Computed values

When H interstitial near the m-HfO₂(001)/a-SiO₂ interface (3.2 Å into the amorphous SiO2 from interface 2, bonded to 1 O at charge +1, bonded to 1 Si at charge -1) is calculated with HSE06 hybrid DFT (remark: one site in one model; one charge is only metastable; its depth differs with its charge; this method missed its lab check), the transition level above valence band of monoclinic HfO2 (+1/0) is 5.97 eV, the transition level below conduction band of monoclinic HfO2 (+1/0) is -0.29 eV, the transition level above valence band of amorphous SiO2 (+1/0) is 6.58 eV and the transition level below conduction band of amorphous SiO2 (+1/0) is 0.89 eV.